{"compound": "FeCo5", "space_group": "P-62m", "system": "(10-10) surface, 11.1 Å film", "method": "DFT (PBEsol)", "vacuum work function [eV]": 4.5}
{"compound": "CdPb2S3", "space_group": "Immm", "method": "SevenNet-l3i5 (machine-learned potential)", "ΔEf [eV per atom]": -0.5}